Computed values

compound	space group	theory	remark	energy of formation [eV/atom]
CoCu2	P2/m	SevenNet-0 (machine-learned potential)	-	0.15
La5ZnPb3	P6_3/mcm	PBEsol	-	-0.55
TiCuAl	P-6m2	r²SCAN+rVV10	-	-0.32
HgZn2S3	Fdd2	BEEF-vdW	doubtful: it includes the strain energy of another functional's geometry	-0.58